First-principles data

Be2MgZnGe4N8 [Pm, #6] by vdW-DF2 → effective mass of electrons 0.24 mₑ
MgHgZn6S4Se4 [Fmm2, #42] by GGA-PBEsol → effective mass of electrons 0.12 mₑ